Q: What does r2SCAN+rVV10//rev-vdW-DF2 give for the ALD surface step CH3OH* + F* → CH3O* + HF* on Mo(110) with 7.1 nm⁻² of preadsorbed F (1.12 nm² cell) (remark: not checked against measurements; the layer rearranges into a higher form than its reference, and a lower one may exist; an adsorbed state may be short-lived)?
A: The reaction energy (each species adsorbed separately) is 0.05 eV.

Q: What does rev-vdW-DF2 give for the reaction CNH* → NH* + C* on Ni-terminated δ-Ni2Si(100) (axes b < a < c) (remark: this method missed its lab check)?
A: The activation barrier from the adsorbed reactant is 1.85 eV.

Task: estimate the transition-state theory on r2SCAN+rVV10 result for the reaction H* + H* → H2(g) (recombinative desorption) at two top atoms that surface each other across a trough (Ge-H and Sn-H) on Ge(110):H (1.36 nm² cell) (remark: this method missed its lab check on barriers).
Answer: log10 of the rate constant of crossing the barrier in s⁻¹ (300 °C) 2.3, log10 of the rate constant of crossing the barrier in s⁻¹ (400 °C) 4.1 and log10 of the rate constant of crossing the barrier in s⁻¹ (500 °C) 5.5

Task: estimate the r2SCAN+rVV10 result for a neutral Al atom on Si's site in H-covered (11-20) surface of 4H-SiC (1.07 nm² cell).
Answer: Bader charge of the Al atom (in the top atomic layer) 2.36 e, Bader charge of the Al atom (in the second atomic layer) 2.39 e, Bader charge of the Al atom (in the third atomic layer) 2.40 e, Bader charge of the Al atom (in the fourth atomic layer) 2.40 e, Bader charge of the Al atom (in the fifth atomic layer) 2.40 e and Bader charge of the Al atom (in the top atomic layer, without that site's H) 2.32 e

Q: What does GGA-PBEsol give for randomly distributed substitutional Si on W sites in ditungsten nitride (space group I4_1/amd) (3.1 per 100 lattice sites, or 5% of the W sites) (remark: many defects may have changed form on relaxing)?
A: The density of states at the Fermi level is 0.48 states/(eV atom).

Q: What does HSE give for the point defect Ta_i in monoclinic hafnium dioxide (space group P2_1/c) (charge -2, spin 1/2, about C1 symmetry, nucleus: Ta with 5 O at 2.12 to 2.22 Å and 3 Hf at 2.56 to 2.84 Å, part of the defect and with the most spin) (remark: this charge is never the stable one)?
A: The net spin on the atom (in its Voronoi cell) is 0.505 electrons, the net s spin on the atom (in its PAW sphere) is 0.128 electrons, the net p spin on the atom (in its PAW sphere) is 0.003 electrons, the net d spin on the atom (in its PAW sphere) is 0.425 electrons and the net f spin on the atom (in its PAW sphere) is 0.001 electrons.

Task: estimate the r2SCAN+rVV10 result for one H2 molecule in glassy AlN (at one cell's bottleneck, in a ring of 3 Al and 3 N atoms, centred 1.78 Å from the nearest atom of the undisturbed glass, closest contact H to Al 1.76 Å, at the transition state) (remark: a learned potential made the glass; for the intact gas, which may also react with the glass).
Answer: harmonic wavenumber of the guest with the glass held still (highest mode) 4000 cm-1, harmonic wavenumber of the guest with the glass held still (2nd highest mode) 1580 cm-1, harmonic wavenumber of the guest with the glass held still (3rd highest mode) 1280 cm-1, harmonic wavenumber of the guest with the glass held still (4th highest mode) 740 cm-1 and harmonic wavenumber of the guest with the glass held still (5th highest mode) 600 cm-1

Q: What does harmonic transition-state theory on optB88-vdW//rev-vdW-DF2 give for the reaction cyclo[C(CH(CH3)2)CH(O)CHC(CH3)CHCH]* + O* → cyclo[C(CH(CH3)2)CH(O)CHC(CH2)CHCH]* + OH* on Ru(0001) (remark: the same calculation in rev-vdW-DF2 missed its lab check on barriers)?
A: The log10 of the forward rate constant in s⁻¹ (200 °C, per site at unit coverages) is 0.3, the log10 of the forward rate constant in s⁻¹ (300 °C, per site at unit coverages) is 2.5, the log10 of the forward rate constant in s⁻¹ (400 °C, per site at unit coverages) is 4.1 and the log10 of the backward rate constant in s⁻¹ (300 °C, per site at unit coverages) is 3.4.

Task: estimate the r2SCAN+rVV10 result for the reaction P (second layer) + Si (top layer) → P (top layer) + Si (second layer) (direct exchange between the top two layers; the two bonded atoms swap places directly, with no adatom or vacancy to help) on bare silicon (001) wafer surface, 2×1 reconstructed (2.36 nm² cell) (remark: a bare dimer is flat rather than buckled in some state; a structure isn't fully relaxed).
Answer: zero-point correction to the reaction energy 0.01 eV

Q: What does GGA-PBEsol give for perovskite SrTiO3 ((111) film clamped to the lattice of BaSnO3, space group Cc) (remark: not checked against measurements)?
A: The lowest zone-center optical phonon (20-atom cell, no LO-TO splitting) is 62 cm-1 and the highest zone-center optical phonon (20-atom cell, no LO-TO splitting) is 772 cm-1.

Q: What does HSE06-D3(BJ)//r2SCAN+rVV10 with a ωB97M-V cluster correction give for the etch step (*Si)2(*SiF)Si• + XeF2(g) → (*Si)2(*SiF)SiF + XeF(g) (the dangling bond taking F from XeF2) on Si(100)-(2×1):F with one F per dimer atom (1.18 nm² cell) (remark: r2SCAN+rVV10 missed its lab check on barriers; no saddle was found; semilocal DFT tends to lower or remove radicals' barriers; the barrier from the intact adsorbed state is unknown)?
A: The overall barrier (largest rise from any state to a later one, desorption included) is 0.14 eV.

Task: estimate the B2GP-PLYP-D3(BJ)//ωB97X-D3(BJ) result for the gas-phase dissociative electron attachment e⁻ + TiCpMe2 → TiMe2⁻ + Cp (remark: not checked against measurements).
Answer: thermochemical threshold energy at 0 K 3.85 eV

Q: What does GGA-PBEsol give for Hf0.5Zr0.5O2 in the polar orthorhombic phase (space group Pca2_1, No. 29) with uncompensated V_O on 1.56% of O sites ((111) film at -2% biaxial strain, one quasi-random Hf16Zr16O63 cell, single domain, axis 1 the long one and 3 along the polarization as counted from fluorite) (remark: not checked against measurements)?
A: The piezoelectric constant d33,f of a clamped film (along its normal) is -3.63 pm/V.

Q: What does PBEsol on HSE06 geometries give for the Vac_Ga-F_N complex in wurtzite gallium mononitride (charge +1, spin 1, about Cs symmetry, nucleus: Ga with 4 N at 1.88 to 1.99 Å, 3.29 Å from the atom with the most spin, mean of 2 alike) (remark: the ground state is unsure; the isotropic part lacks core polarization)?
A: The isotropic ⁶⁹Ga hyperfine coupling a is -18.7 MHz and the axial ⁶⁹Ga hyperfine coupling b (A∥ = a + 2b) is 0.67 MHz.

Task: estimate the B2GP-PLYP-D3(BJ)//ωB97X-D3(BJ) result for the gas-phase dissociation COS → CO + S (remark: not checked against measurements).
Answer: bond dissociation energy at 0 K 3.22 eV

Task: estimate the r²SCAN result for the O_i-H_i complex in indium gallium zinc oxide (space group P2/m) (Ga and Zn ordered in rows, charge -1, C1 but nearly Cs symmetry, local vibrational mode: the 2nd highest of 4 found about its light atoms, a bend or wag of H across its bond to O) (remark: the defect has a further local mode, which wasn't calculated).
Answer: share of the mode's kinetic energy (on the defect's H) 0.70, share of the mode's kinetic energy (on the defect's O) 0.15 and share of the mode's kinetic energy (on an O 2.36 Å from the defect's O) 0.07

Task: estimate the one-shot HSE06 on r2SCAN+rVV10 orbitals and geometries result for an unsupported 8-cation-layer Hf0.5Zr0.5O2 (112) slab cleaved from the tetragonal P42/nmc phase (indexed on a 3.6 × 3.6 × 5.2 Å cell, Hf and Zr in alternate planes, with 5 H2O taken up on each face per 37 Å² cell) (remark: not checked against measurements; the film left that phase as it relaxed, and what it became depends on the search; some molecules are loosely bound and turn easily; sensitive to the arrangement of H; the k-mesh can miss a band edge).
Answer: ionisation energy (mean of both faces) 6.56 eV, electron affinity (mean of both faces) 0.60 eV and computed band gap (counting any surface states) 5.95 eV

Q: What does binary-encounter-Bethe (BEB) theory on Hartree-Fock orbitals with an ωB97M-V threshold give for gaseous TiCl(OEt) (name: chloro(ethoxo)titanium) (remark: not checked against measurements; Hartree-Fock's electronic state may differ from DFT's)?
A: The total electron-impact ionization cross section at 8 eV is 0.0598 Å², the total electron-impact ionization cross section at 10 eV is 0.250 Å², the total electron-impact ionization cross section at 12 eV is 0.460 Å², the total electron-impact ionization cross section at 15 eV is 1.94 Å², the total electron-impact ionization cross section at 20 eV is 4.88 Å² and the total electron-impact ionization cross section at 30 eV is 9.05 Å².

Q: What does r2SCAN-D4//ωB97X-D3(BJ) give for the gas-phase DEA reaction BCl2I + e⁻ → BCl2 + I⁻ (remark: not checked against measurements)?
A: The thermochemical threshold energy at 0 K is 0.29 eV.

Q: What does r²SCAN give for the near-interfacial B_Si defect with H incorporated in SiO2-on-Si(001) (3.7 Å into the Si from interface 1) (remark: one site in one model; one charge is only metastable; the passivant doesn't stay bonded at the defect; its depth differs with its charge; the same calculation in HSE06 missed its lab check)?
A: The transition level above valence band of Si (0/-1) is 1.02 eV and the transition level above valence band of Si (-1/-2) is 1.23 eV.

Q: What does rev-vdW-DF2 give for the reaction Co(iPr-amd)2* → Co(CH3CH(CH3)NC(CH3)NC(CH3)CH3)(iPr-amd)* + H* on Co/Si-terminated CoSi(100) (iPr-amd: N,N'-diisopropylacetamidinate) (remark: this method missed its lab check; close to its periodic image, so may depend on the cell's size)?
A: The activation barrier from the adsorbed reactant is 0.78 eV.

Task: estimate the r2SCAN+rVV10 result for B-doped wurtzite AlN with B on 4.17% of cation sites ((0001) film at +3% biaxial strain, one quasi-random Al46B2N48 cell, single domain) (remark: not checked against measurements).
Answer: elastic constant C11 355 GPa, elastic constant C12 99 GPa, elastic constant C13 107 GPa, elastic constant C33 301 GPa and elastic constant C44 133 GPa

Q: What does scalar-relativistic LDA give for a single gas-phase pair of neutral Tc and Pd atoms (lowest electronic state found, relative to the separate atoms) (remark: not checked against measurements)?
A: The interaction energy (0.3 Å apart) is 11530.6 eV, the interaction energy (0.35 Å apart) is 7925.7 eV, the interaction energy (0.4 Å apart) is 5451.8 eV, the interaction energy (0.45 Å apart) is 3861.0 eV, the interaction energy (0.5 Å apart) is 2829.3 eV and the interaction energy (0.6 Å apart) is 1614.5 eV.

Q: What does scalar-relativistic r2SCAN give for a single gas-phase pair of neutral K and Ta atoms (lowest electronic state found, spin-unrestricted)?
A: The expectation value of S² (2.2 Å apart) is 6.03, the expectation value of S² (2.4 Å apart) is 6.04, the expectation value of S² (2.6 Å apart) is 6.05 and the expectation value of S² (2.8 Å apart) is 6.05.

Q: What does ωB97X-D3(BJ) give for the reactant complex of the gas-phase ligand exchange SiH2Cl2 + AlI3 → SiH2ClI + AlClI2 (singlet)?
A: The Si-Cl distance (bond that the reaction breaks) is 2.11 Å, the Si-Cl Mayer bond order (bond that the reaction breaks) is 0.93, the Al-I distance (bond that the reaction breaks) is 2.47 Å, the Al-I Mayer bond order (bond that the reaction breaks) is 1.13, the Si-I distance (bond that the reaction forms) is 3.59 Å and the Si-I Mayer bond order (bond that the reaction forms) is 0.09.

Q: What does DD-PBE0 give for a peroxide defect (q = +2) formed by hole self-trapping in amorphous In-Zn oxide with In:Zn = 5:1 (on atoms within a few Å of an O site at the top of the valence band, originally bonded to Zn at 1.87 Å, Zn at 1.88 Å, In at 2.07 Å) (remark: a learned potential made the glass; not checked against measurements, and a related check on crystals missed; a single hole may be bound too weakly; one site in one model)?
A: The effective correlation energy U is -0.45 eV.

Q: What does LDA give for beryllium-doped Hf0.5Zr0.5O2, monoclinic P21/c polymorph, 3.12% cation-site substitution, 1.56% of O sites vacant as compensation (clamped to the polar phase's (111) plane at -2% biaxial strain, in its own lowest orientation, one quasi-random Zr16Hf15BeO63 cell) (remark: not checked against measurements; the monoclinic phase is strongly distorted)?
A: The mean static permittivity (at fixed strain) is 22.0, the static permittivity normal to the film (at fixed strain, with its long axis at about 55° to the film's normal, its twofold axis at about 55° to the film's normal and the normal within its acute angle) is 22.1, the mean optical permittivity is 5.09, the lowest principal static permittivity (at fixed strain) is 16.8, the middle principal static permittivity (at fixed strain) is 21.8 and the highest principal static permittivity (at fixed strain) is 27.4.

Task: estimate the r2SCAN on HSE06 geometries result for the point defect Au_Zn in wurtzite zinc monoxide (space group P6_3mc) (charge 0, spin 1/2, about Cs symmetry, nucleus: Au with 3 O at 2.04 to 2.25 Å, part of the defect and with the most spin) (remark: transition-metal guests' couplings missed their lab check; the orbital term is left out, and may be large).
Answer: isotropic ¹⁹⁷Au hyperfine coupling a 200 MHz and axial ¹⁹⁷Au hyperfine coupling b (A∥ = a + 2b) -15.7 MHz

Q: What does PBEsol + Boltzmann transport give for MnP-type PdSi(010) + 1 adsorbed Cl atom per cell (137 Å² surface cell) (remark: the same calculation in r2SCAN missed its lab check on pure metals)?
A: The diffuseness 1 - p of electron scattering (share of drift momentum lost, 0 if specular) is 0.611, the added resistivity times thickness per surface of a thick film (averaged over current directions) is 14.29 μΩ cm nm, the added resistivity times thickness per surface of a thick film (current along [100]) is 11.21 μΩ cm nm, the added resistivity times thickness per surface of a thick film (current along [001]) is 17.35 μΩ cm nm, the diffuse-scattering cross-section per defect is 23.7 Å² and the rise in resistivity times thickness over the clean surface's, scaled to one defect per nm² is 5.55 μΩ cm nm.

Task: estimate the r²SCAN result for As_W at the (112) CTB in wolfram (space group Im-3m).
Answer: Bader charge of As (on the site nearest the fault plane) -0.73 e, distance from As to its nearest atom (on the site nearest the fault plane) 2.744 Å, Bader charge of As (far from the fault) -0.72 e, distance from As to its nearest atom (far from the fault) 2.76 Å and relaxation volume (far from the fault) -1.3 Å³

Q: What does r2SCAN+rVV10//rev-vdW-DF2 give for CH2CHCHCO(ads) → CHCHCHCO(ads) + H(ads) on the Rh(211) surface (remark: the same calculation in rev-vdW-DF2 missed its lab check; the slab's lower magnetic state isn't used)?
A: The activation barrier from the adsorbed reactant is 0.55 eV and the energy of the transition state relative to the gas-phase reactant is -3.11 eV.

Q: What does r2SCAN+rVV10 give for a shorted capacitor of wurtzite Al0.67Sc0.33N (0001) between Ta-ended TaN(111) electrodes (8 cation planes thick, ordered alloy with zigzag chains of the rarer cation, rock-salt TaN strained to fit the film, abrupt single-domain model) (remark: not checked against measurements; the electrode is strained by up to 5.4%; a band edge is near the Fermi level in r2SCAN+rVV10, so carriers may spill into the film)?
A: The out-of-plane zero-field polarization of the structure in the film's middle (counted from the layered hexagonal structure) is 101.2 μC/cm² and the electric displacement field in the film's middle is 99.0 μC/cm².